DFT results

We ran DD-PBE0 on HSE06 geometries on the O vacancy adjacent to a H interstitial in α-Al2O3 (q = 0, S = 1/2, approximately C1 symmetry) (remark: this charge is never the stable one) and found that its net spin on all the Al atoms is 0.50 electrons, its net spin on all the H atoms is 0.23 electrons and its net spin on all the O atoms is 0.27 electrons.